With r²SCAN, we obtain for Er3CoGaS7 (erbium cobalt gallium sulfide) in P6_3, No. 173 an average Er Bader charge of 2.00 e, an average Co Bader charge of 0.94 e, an average Ga Bader charge of 1.33 e and an average S Bader charge of -1.18 e.

With r²SCAN, we obtain for Ir4Ag2B3 in Amm2 an average Ir Bader charge of -0.27 e, an average Ag Bader charge of 0.11 e and an average B Bader charge of 0.28 e.

Calculations on the Pd-Al compound Pd2Al13 in P-1, No. 2 with r²SCAN yield an average Pd Bader charge of -2.04 e and an average Al Bader charge of 0.31 e.

Calculations on the Ni-Pd-In compound Ni4PdIn in F-43m, No. 216 with r²SCAN yield an average Ni Bader charge of -0.11 e, an average Pd Bader charge of -0.33 e and an average In Bader charge of 0.77 e.

Calculations on InZrSe2 (indium zirconium selenide) in P-3m1, No. 164 with r²SCAN+rVV10 yield an average In Bader charge of 0.49 e, an average Zr Bader charge of 1.86 e and an average Se Bader charge of -1.17 e.

With r²SCAN, we obtain for Cu3ScS3 in R-3 an average Cu Bader charge of 0.50 e, an average Sc Bader charge of 1.80 e and an average S Bader charge of -1.10 e.

Calculations on Sr2InTeSe5 in Cmc2_1, No. 36 with r²SCAN+rVV10 yield an average Sr Bader charge of 1.54 e, an average In Bader charge of 1.08 e, an average Te Bader charge of 0.62 e and an average Se Bader charge of -0.96 e.

With r²SCAN, we obtain for Ti2Ir3Zn2 in C2/m an average Ti Bader charge of 1.58 e, an average Ir Bader charge of -1.23 e and an average Zn Bader charge of 0.26 e.

Calculations on CaSn2O2(PO4)2 in Fddd, No. 70 with r²SCAN yield an average Ca Bader charge of 1.71 e, an average Sn Bader charge of 2.64 e, an average P Bader charge of 3.88 e and an average O Bader charge of -1.48 e.

Calculations on Pt5Cu2Au in Pbam with r²SCAN yield an average Pt Bader charge of -0.18 e, an average Cu Bader charge of 0.50 e and an average Au Bader charge of -0.11 e.

With r²SCAN, we obtain for PbCr3S5 (lead chromium sulfide) in C2/m, No. 12 an average Pb Bader charge of 0.70 e, an average Cr Bader charge of 1.39 e and an average S Bader charge of -0.97 e.

With r²SCAN, we obtain for NaAg2F4 (sodium silver fluoride) in I4_1/amd, No. 141 an average Na Bader charge of 0.91 e, an average Ag Bader charge of 0.99 e and an average F Bader charge of -0.72 e.

Calculations on Ce2Ru3Ge5 (cerium ruthenium germanide) in Ibam, No. 72 with r²SCAN yield an average Ce Bader charge of 1.51 e, an average Ru Bader charge of -0.67 e and an average Ge Bader charge of -0.21 e.

Calculations on the Ni-Cu-Zn compound Ni5Cu2Zn in I4/mmm, No. 139 with r²SCAN yield an average Ni Bader charge of -0.07 e, an average Cu Bader charge of 0.02 e and an average Zn Bader charge of 0.32 e.

With r²SCAN, we obtain for Au2S (digold sulfide) in Cmcm, No. 63 an average Au Bader charge of 0.17 e and an average S Bader charge of -0.34 e.

Calculations on Cs3Ca2I2Br5 in I4/mmm with r²SCAN+rVV10 yield an average Cs Bader charge of 0.85 e, an average Ca Bader charge of 1.54 e, an average I Bader charge of -0.80 e and an average Br Bader charge of -0.81 e.

Calculations on Zr4Mo2Sn3C3 (zirconium molybdenum tin carbide) in C2/c, No. 15 with r²SCAN yield an average Zr Bader charge of 1.61 e, an average Mo Bader charge of 0.77 e, an average Sn Bader charge of -0.77 e and an average C Bader charge of -1.89 e.

With r²SCAN+rVV10, we obtain for C24H34O2S2 in P-1 an average C Bader charge of 0.05 e, an average H Bader charge of 0.02 e, an average O Bader charge of -1.20 e and an average S Bader charge of 0.25 e.

Calculations on Sc4MgHf2 in R-3m with r²SCAN yield an average Mg Bader charge of 0.04 e and an average Hf Bader charge of -0.45 e.

Calculations on AuIBr3 in P1, No. 1 with r²SCAN+rVV10 yield an average Au Bader charge of 0.42 e, an average I Bader charge of 0.26 e and an average Br Bader charge of -0.23 e.

Calculations on the Y-Pt compound Y3Pt5 in Cmmm, No. 65 with r²SCAN yield an average Y Bader charge of 1.80 e and an average Pt Bader charge of -1.08 e.

Calculations on FeMoO4Cl in P4/nmm, No. 129 with r²SCAN+U yield an average Fe Bader charge of 1.94 e, an average Mo Bader charge of 2.83 e, an average O Bader charge of -1.04 e and an average Cl Bader charge of -0.62 e.

Calculations on Tl5SbS6 in C2/m, No. 12 with r²SCAN+rVV10 yield an average Tl Bader charge of 0.76 e, an average Sb Bader charge of 1.28 e and an average S Bader charge of -0.85 e.

With r²SCAN, we obtain for LaCuAs2 (lanthanum copper arsenide) in Fmm2, No. 42 an average La Bader charge of 1.60 e, an average Cu Bader charge of 0.12 e and an average As Bader charge of -0.86 e.

With r²SCAN, we obtain for SrLaIr4Ge4 (strontium lanthanum iridium germanide) in P4/mmm, No. 123 an average Sr Bader charge of 1.40 e, an average La Bader charge of 1.61 e, an average Ir Bader charge of -0.85 e and an average Ge Bader charge of 0.10 e.

Calculations on Hg2SnF8 (mercury tin fluoride) in C2/m, No. 12 with r²SCAN yield an average Hg Bader charge of 1.42 e, an average Sn Bader charge of 2.85 e and an average F Bader charge of -0.71 e.

Calculations on ErMnO3 in P63cm with r²SCAN+U yield an average Er Bader charge of 2.21 e, an average Mn Bader charge of 1.79 e and an average O Bader charge of -1.33 e.

With r²SCAN, we obtain for the Ca-Ir-Ga compound CaIrGa3 in I4mm, No. 107 an average Ca Bader charge of 1.43 e, an average Ir Bader charge of -1.50 e and an average Ga Bader charge of 0.02 e.

With r²SCAN, we obtain for the Y-Mg-Sn compound Y2MgSn in P4/mmm, No. 123 an average Y Bader charge of 1.11 e, an average Mg Bader charge of 0.19 e and an average Sn Bader charge of -2.41 e.

Calculations on the Hf-Pt-Au-Zn compound Hf3PtAu2Zn3 in P-62m, No. 189 with r²SCAN yield an average Hf Bader charge of 1.80 e, an average Pt Bader charge of -1.65 e, an average Au Bader charge of -1.97 e and an average Zn Bader charge of 0.06 e.

With r²SCAN, we obtain for the Hf-Ga-Bi compound Hf4GaBi in I422, No. 97 an average Hf Bader charge of 0.73 e, an average Ga Bader charge of -1.40 e and an average Bi Bader charge of -1.53 e.

Calculations on NaCr(CO3)(SO4) in P2_1, No. 4 with r²SCAN+U yield an average Na Bader charge of 0.91 e, an average Cr Bader charge of 1.95 e, an average C Bader charge of 2.33 e, an average S Bader charge of 4.14 e and an average O Bader charge of -1.33 e.